PBEsol ΔSCF on r²SCAN+rVV10 geometries run on hydroxylated m-ZrO₂(-111) at a bridging OH coverage of 4.5 nm⁻², F atom (in C5HF6O2; bonded to C; one of 6 alike) of reacted hexafluoroacetylacetone (enol) (split into C5HF6O2 (on Zr) and H (on O)), coverage 0.75 per nm² (remark: its lab check passed, but had no case like this; other products may be lower) finished: F 1s binding energy (referenced to the vacuum level of the adsorbate-free surface, calibrated to one measured line) = 693.19 eV
PBEsol ΔSCF on r²SCAN+rVV10 geometries run on silicon (100) surface in the 2×1 reconstruction with one chlorine atom bonded to each dimer atom, F atom (bonded to Si of the surface; F-surface Si 1.65 Å) of reacted NF3 (split into N (on Si) and 3 × F (on Si)), coverage 0.85 per nm² (remark: other products may be lower) finished: F 1s binding energy (referenced to the vacuum level of the adsorbate-free surface, calibrated to one measured line) = 691.21 eV
r²SCAN ΔSCF on r²SCAN+rVV10 geometries run on gaseous tetrakis(trifluorophosphine)nickel (Ni(PF3)4), F atom (bonded to P; one of 12 alike), isolated molecule (remark: its lab check passed, but lacked some of these elements) finished: vacuum-referenced F 1s core-level binding energy calibrated against one experimental peak = 693.92 eV, EB(F 1s) − EB(F 1s, F bonded to H in HF gas) = -0.39 eV, initial-state term of ΔEB(F 1s) relative to F attached to H in HF gas = 1.70 eV, final-state contribution to the F 1s core-level shift relative to F bonded to H in gas-phase HF = -2.09 eV
r²SCAN ΔSCF on r²SCAN+rVV10 geometries run on SiO₂(101) (α-cristobalite, 4.9 Si–CH₃ nm⁻²), F atom (in C4F6; bonded to C; F-C 1.31 Å; one of 3 alike) of reacted hexafluorobutadiene (turned into C5H3F6 (with CH3 from the slab, on Si)), coverage 0.61 per nm² (remark: its lab check passed, but had no case like this; other products may be lower) finished: F 1s binding energy (referenced to the vacuum level of the adsorbate-free surface, calibrated to one measured line) = 693.37 eV
r²SCAN ΔSCF on r²SCAN+rVV10 geometries run on amorphous Al₂O₃ with a surface fluorine density of 7.2 nm⁻², surface F atom (bonded to Al, and to Zr of the adsorbate; 0.3 Å above the adsorbate-free surface's top heavy atom) beside intact adsorbed ZrCl4, coverage 0.90 per nm² (remark: its lab check passed, but had no case like this; one small patch, and a learned potential made the glass; the surface is metastable, as it has a lower form; a bond of the surface opens) finished: F 1s binding energy (referenced to the vacuum level of the adsorbate-free surface, calibrated to one measured line) = 691.79 eV
r²SCAN ΔSCF on r²SCAN+rVV10 geometries run on bare RuAl (110) substrate, F atom (bonded to Al of the surface) of reacted XeF2 (split into Xe (on Ru), F (on Al) and F (on Al and Ru)), coverage 1.00 per nm² (remark: its lab check passed, but had no case like this; other products may be lower) finished: fluorine 1s electron binding energy below the Fermi level after calibration against a single experimental peak = 684.09 eV
PBEsol ΔSCF on r²SCAN+rVV10 geometries run on OH-terminated amorphous InGaZnO₄ (6.9 OH nm⁻²), F atom (bonded to C; one of 6 alike) of intact adsorbed hexafluoroacetylacetone (enol), coverage 0.86 per nm² (remark: its lab check passed, but had no case like this; one small patch, and a learned potential made the glass; the surface is metastable, as it has a lower form; at best metastable, as a reacted form is lower; a bond of the surface opens) finished: F 1s binding energy (referenced to the vacuum level of the adsorbate-free surface, calibrated to one measured line) = 693.05 eV
r²SCAN ΔSCF on r²SCAN+rVV10 geometries run on clean Mo(110) surface, F atom (bonded to Si) of intact adsorbed SiF4, coverage 0.89 per nm² (remark: its lab check passed, but had no case like this; at best metastable, as a reacted form is lower) finished: fluorine 1s electron binding energy below the Fermi level after calibration against a single experimental peak = 685.93 eV
PBEsol ΔSCF on r²SCAN+rVV10 geometries run on β-Si₃N₄(0001) (6.0 NH₂/nm², 6.0 NH/nm²), F atom (in F5Mo; bonded to Mo; F-Mo 1.90 Å; one of 4 alike) of the adsorbed product of the step N-H* + MoF6 → N-MoF5* + HF, coverage 0.67 per nm² (remark: its lab check passed, but had no case like this; the product may have lower forms) finished: F 1s binding energy (referenced to the vacuum level of the adsorbate-free surface, calibrated to one measured line) = 687.91 eV
PBEsol ΔSCF on r²SCAN+rVV10 geometries run on H/Ru(0001) (1 ML, fcc hollow), F atom (in C2H2F3O2; bonded to C; one of 3 alike) of reacted CF3COOH (turned into C2H2F3O2 (with H from the slab, on Ru)), coverage 0.99 per nm² (remark: its lab check passed, but had no case like this; other products may be lower) finished: fluorine 1s electron binding energy below the Fermi level after calibration against a single experimental peak = 687.70 eV
r²SCAN ΔSCF on r²SCAN+rVV10 geometries run on bare C54-TiSi2(001), F atom (bonded to N; one of 3 alike) of intact adsorbed NF3, coverage 0.64 per nm² (remark: its lab check passed, but had no case like this; the thin slab distorts; the surface is metastable, as it has a lower form; at best metastable, as a reacted form is lower) finished: fluorine 1s electron binding energy below the Fermi level after calibration against a single experimental peak = 686.74 eV
RPBE ΔSCF on r²SCAN+rVV10 geometries run on bare NiAl (110) substrate, F atom (bonded to Al of the surface) of reacted CF (split into C (on Al and Ni) and F (on Al)), coverage 1.08 per nm² (remark: its lab check passed, but had no case like this; other products may be lower) finished: fluorine 1s electron binding energy below the Fermi level after calibration against a single experimental peak = 683.39 eV
PBEsol ΔSCF on r²SCAN+rVV10 geometries run on bare AlN (10-10) substrate, F atom (bonded to Al of the surface; F-surface Al 1.66 Å) of reacted NF3 (split into N (on N) and 3 × F (on Al)), coverage 1.08 per nm² (remark: its lab check passed, but had no case like this; other products may be lower) finished: F 1s binding energy (referenced to the vacuum level of the adsorbate-free surface, calibrated to one measured line) = 688.47 eV
r²SCAN ΔSCF on r²SCAN+rVV10 geometries run on bare Cu(111), F atom (in F3Ge; bonded to Ge, and to Cu of the surface; one of 2 alike) of reacted GeF4 (split into F3Ge (on Cu) and F (on Cu)), coverage 1.14 per nm² (remark: its lab check passed, but had no case like this; other products may be lower) finished: fluorine 1s electron binding energy below the Fermi level after calibration against a single experimental peak = 684.11 eV
r²SCAN ΔSCF on r²SCAN+rVV10 geometries run on O-terminated TiN(111) (1 ML of O on the sites of the next N layer, with H on one third of the O atoms), F atom (in F4S, which has no bond to the surface; bonded to S; accepting an H bond from O; one of 2 alike) of reacted SF6 (split into F4S (with no bond to the surface) and 2 × F (on Ti)), coverage 1.08 per nm² (remark: its lab check passed, but had no case like this; an idealized termination; other products may be lower; a charge-transfer final state, so the main line may lie higher) finished: fluorine 1s electron binding energy below the Fermi level after calibration against a single experimental peak = 685.47 eV
PBEsol ΔSCF on r²SCAN+rVV10 geometries run on clean Rh(111) surface, F atom (bonded to Mo; F-Mo 1.87 Å) of intact adsorbed MoF6, coverage 1.01 per nm² (remark: its lab check passed, but had no case like this; a charge-transfer final state, so the main line may lie higher) finished: fluorine 1s electron binding energy below the Fermi level after calibration against a single experimental peak = 682.96 eV
HSE06 ΔSCF on r²SCAN+rVV10 geometries run on bare monoclinic HfO2(-111), F atom (in F5W; bonded to W; F-W 1.84 Å) of reacted WF6 (split into F5W (on Hf and O) and F (on Hf)), coverage 0.76 per nm² (remark: its lab check passed, but had no case like this; other products may be lower) finished: F 1s binding energy (referenced to the vacuum level of the adsorbate-free surface, calibrated to one measured line) = 690.06 eV
HSE06 ΔSCF run on a-HfO₂-coated a-In₂O₃, added F atom (bonded to 2 In at 2.09 to 2.15 Å with an angle of 109°; 1.5 Å into the amorphous In2O3 from the interface) at an O vacancy with added 2 F (charge 0; 0.8 Å into the amorphous In2O3 from the interface) in a stack (remark: atoms' shifts narrowly missed their lab check; one small model of the interface) finished: F 1s core-electron binding energy (CEBE) relative to Ev of amorphous In₂O₃, after one-point calibration to experiment = 681.90 eV
r²SCAN ΔSCF on r²SCAN+rVV10 geometries run on clean Ir(111) surface, F atom (bonded to Ir of the surface; one of 3 alike) of reacted SF6 (split into F3S (on Ir) and 3 × F (on Ir)), coverage 0.98 per nm² (remark: its lab check passed, but had no case like this; other products may be lower) finished: fluorine 1s electron binding energy below the Fermi level after calibration against a single experimental peak = 681.96 eV
r²SCAN ΔSCF on r²SCAN+rVV10 geometries run on bare NiSi(010), in the setting Pnma, whose b is the shortest axis, F atom (in BF2; bonded to B; one of 2 alike) of reacted BF3 (split into BF2 (on Si) and F (on Si)), coverage 0.89 per nm² (remark: its lab check passed, but had no case like this; the thin slab distorts; the surface is metastable, as it has a lower form; other products may be lower) finished: fluorine 1s electron binding energy below the Fermi level after calibration against a single experimental peak = 686.37 eV